At the r2SCAN+rVV10 level, LaAg2Sb2 (Cmcm) shows a G of 31 GPa and a tensile modulus of 80 GPa. At the DFT (r2SCAN) level, EuGaSn (P6_3/mmc) shows a ΔEf of -0.67 eV atom⁻¹.